First-principles data

DFT-r2SCAN gives hexagonal yttrium orthoferrite in P63/mmc, hexagonal (ferromagnetic configuration) a largest spin moment on one atom of 4.124 μB.